DFT results

Formula & Space group & Case & Theory & Result \\
\hline
monoclinic Pb$_2$Si$_2$CGe$_3$ & Pm, #6 & - & GGA-PBE & D(E) averaged from about 0.2 eV below to about 0.2 eV above E$_F$ 0.132 states/eV per atom \\
vanadium(III) oxybromide (VOBr) & - & sheet & GGA-PBEsol & D(E) averaged from about 0.2 eV below to about 0.2 eV above E$_F$ 0.784 states/eV per atom; DOS spin polarization near E$_F$ 99.68 %; largest local spin magnetic moment μ$_{spin}$ 1.855 μB \\
rhombohedral Co$_3$Au$_3$Sn$_2$ & R3m, #160 & at 6 GPa & LAK & D(E) averaged from about 0.2 eV below to about 0.2 eV above E$_F$ 0.447 states/eV per atom; DOS spin polarization near E$_F$ -34.50 %; largest local spin magnetic moment μ$_{spin}$ 2.107 μB \\
tetragonal MnFeCo$_6$ & P4/mmm, #123 & -2.4% uniaxial strain along [110] & GGA-PBE & D(E) averaged from about 0.2 eV below to about 0.2 eV above E$_F$ 1.430 states/eV per atom; DOS spin polarization near E$_F$ 37.65 %; largest local spin magnetic moment μ$_{spin}$ 2.134 μB \\
orthorhombic In$_3$AlNSb$_3$ & Pmm2, #25 & +1% biaxial strain in the (001) plane & AM05 & D(E) averaged from about 0.2 eV below to about 0.2 eV above E$_F$ 0.192 states/eV per atom \\
Fe2Pt2Co3 & I4/mmm & - & GGA-PBEsol & D(E) averaged from about 0.2 eV below to about 0.2 eV above E$_F$ 1.058 states/eV per atom; DOS spin polarization near E$_F$ -67.85 %; largest local spin magnetic moment μ$_{spin}$ 2.790 μB \\
tetragonal Ti$_5$CN$_4$ & I4/m, #87 & - & GGA-PBEsol & D(E) averaged from about 0.2 eV below to about 0.2 eV above E$_F$ 0.382 states/eV per atom \\
FeCo2Ni & P-6m2 & - & LAK & D(E) averaged from about 0.2 eV below to about 0.2 eV above E$_F$ 0.674 states/eV per atom; mean carrier speed at the Fermi energy 3.585 10⁵ m/s; DOS spin polarization near E$_F$ -66.85 %; largest local spin magnetic moment μ$_{spin}$ 2.793 μB \\
orthorhombic SiSn & Ama2, #40 & - & DFT-LDA & D(E) averaged from about 0.2 eV below to about 0.2 eV above E$_F$ 0.059 states/eV per atom \\
BaTiS3 & Pm-3m & - & DFT-LDA & D(E) averaged from about 0.2 eV below to about 0.2 eV above E$_F$ 0.263 states/eV per atom; energy relative to the Amm2 phase -1.74 meV per atom \\
monoclinic PdCo$_2$Ni & P2$_1$/m, #11 & - & rSCAN & D(E) averaged from about 0.2 eV below to about 0.2 eV above E$_F$ 0.769 states/eV per atom; DOS spin polarization near E$_F$ -64.91 %; largest local spin magnetic moment μ$_{spin}$ 1.939 μB \\
beta-lithium aluminide & Fd$\bar{3}$m, #227 & - & MS2 & D(E) averaged from about 0.2 eV below to about 0.2 eV above E$_F$ 0.097 states/eV per atom \\
cubic scandium nitride & - & - & AM05 & D(E) averaged from about 0.2 eV below to about 0.2 eV above E$_F$ 0.031 states/eV per atom; VRH shear modulus G 165.3 GPa; isotropic Young's modulus in the Voigt–Reuss–Hill (VRH) scheme 393.5 GPa; C11 424.3 GPa; C12 105.5 GPa; C44 169.3 GPa \\
rhombohedral Ni$_2$Cu$_5$ & R$\bar{3}$m, #166 & - & GGA-PBEsol & D(E) averaged from about 0.2 eV below to about 0.2 eV above E$_F$ 0.530 states/eV per atom \\
trigonal CdPbAsCl & P3m1, #156 & at 1.5 GPa & vdW-DF-cx & D(E) averaged from about 0.2 eV below to about 0.2 eV above E$_F$ 0.211 states/eV per atom \\
AuCuSb & Pmm2 & -0.5% biaxial strain in the (001) plane & PBEsol+D3(BJ) & D(E) averaged from about 0.2 eV below to about 0.2 eV above E$_F$ 0.365 states/eV per atom \\